crystal & space group & method & result \\
\hline
KBiMnBr6 & P-31c & r2SCAN+U+rVV10 & electron eff. mass (ab plane) 1.6 mₑ; electron effective mass along c 7.7 mₑ \\
Mg3Sn(CO3)4 & R32 & r²SCAN & electron eff. mass (ab plane) 2.7 mₑ; electron effective mass along c 5.1 mₑ \\
C$_{9}$H$_{13}$ClN$_{2}$O$_{5}$ & P$\bar{1}$, No. 2 & r2SCAN+rVV10 & effective electron mass at 9° to the a direction 8.1 mₑ; electron effective mass m* along a direction tilted 10° from the reciprocal axis b* 21 mₑ \\
C4HBr2NO2 & P21/c & r2SCAN+rVV10 & m$_{e}$* at 2° from the ab-plane normal 4.7 mₑ; m$_{e}$*[010] 4.8 mₑ; effective electron mass at 2° to the a direction 27 mₑ \\
Cd(OH)Br & P6$_{3}$mc, No. 186 & r2SCAN+rVV10 & electron eff. mass (ab plane) 0.29 mₑ; electron effective mass along c 0.25 mₑ \\
C$_{15}$H$_{16}$N$_{4}$O$_{2}$ & Cc, No. 9 & r2SCAN+rVV10 & electron mass 3° off the c-axis 3.6 mₑ \\
CeCrZrO$_{6}$ & P4$_{2}$nm, No. 102 & r2SCAN+U & electron eff. mass (ab plane) 5.3 mₑ; electron effective mass along c 19 mₑ \\
LiFeBr$_{3}$ & Ama2, No. 40 & r2SCAN+U+rVV10 & electron effective mass along c 1.9 mₑ; electron effective mass along a 2.9 mₑ; m$_{e}$*[010] 9.7 mₑ \\
Rb$_{4}$Sn$_{3}$Cl$_{10}$ & I4/mmm, No. 139 & r2SCAN+rVV10 & electron eff. mass (ab plane) 0.22 mₑ; electron effective mass along c 24 mₑ \\
Ba$_{2}$ErCl$_{7}$ & P2$_{1}$/c, No. 14 & r2SCAN+rVV10 & electron effective mass along a 3.7 mₑ; m$_{e}$*[010] 8.2 mₑ; electron effective mass along c 14 mₑ \\
NaWO$_{2}$(PO$_{4}$) & P2$_{1}$/c, No. 14 & r²SCAN & effective electron mass at 2° to the a direction 4.0 mₑ; m$_{e}$*[010] 13 mₑ; m$_{e}$* at 2° from the ab-plane normal 24 mₑ \\
K4P2S6 & P21/c & r2SCAN+rVV10 & electron mass 3° off the c-axis 0.97 mₑ; m$_{e}$*[010] 1.7 mₑ; electron effective mass at 3° from the normal to the bc plane 12 mₑ \\
Eu$_{5}$Ru$_{2}$O$_{12}$ & C2/m, No. 12 & r²SCAN & conduction-band effective mass at 9° from [101] 19 mₑ; m$_{e}$*[010] 29 mₑ \\
YTeF & P4/nmm & r²SCAN & electron eff. mass (ab plane) 0.24 mₑ; electron effective mass along c 22 mₑ \\
SrMg$_{3}$(CO$_{3}$)$_{4}$ & R32, No. 155 & r²SCAN & electron eff. mass (ab plane) 1.6 mₑ; electron effective mass along c 2.5 mₑ \\
CsKAgF$_{6}$ & C2, No. 5 & r²SCAN & conduction-band effective mass along the [10$\bar{1}$] axis 11 mₑ \\
Cs$_{2}$BaPa$_{2}$O$_{7}$ & I4/mmm, No. 139 & r²SCAN & electron eff. mass (ab plane) 10 mₑ \\
double half-Heusler Ti$_{2}$FeNiSb$_{2}$ & I$\bar{4}$2d, No. 122 & r²SCAN & electron eff. mass (ab plane) 1.1 mₑ; electron effective mass along c 1.7 mₑ \\
AgVO$_{3}$ & R$\bar{3}$, No. 148 & r²SCAN & electron eff. mass (ab plane) 3.4 mₑ; electron effective mass along c 6.6 mₑ \\
CoV$_{3}$O$_{8}$ & Iba2, No. 45 & r2SCAN+U & m$_{e}$*[010] 4.8 mₑ; electron effective mass along a 5.9 mₑ; electron effective mass along c 7.7 mₑ \\
C$_{3}$H$_{11}$N$_{6}$O$_{3}$PS$_{2}$ & P$\bar{1}$, No. 2 & r2SCAN+rVV10 & effective electron mass at 4° to the a direction 8.1 mₑ; conduction-band effective mass at 17° from [01$\bar{1}$] 35 mₑ \\
Ba$_{3}$(BH$_{4}$)$_{3}$(BO$_{3}$) & Cmc2$_{1}$, No. 36 & r²SCAN & electron effective mass along c 0.68 mₑ; electron effective mass along a 0.78 mₑ; m$_{e}$*[010] 1.0 mₑ \\
Rb$_{3}$CuNi$_{2}$F$_{9}$ & C2/m, No. 12 & r2SCAN+U & m$_{e}$*[010] 1.9 mₑ; electron effective mass along c 6.3 mₑ \\
Mg3SnCl8 & R-3m & r2SCAN+rVV10 & electron eff. mass (ab plane) 0.58 mₑ; electron effective mass along c 16 mₑ \\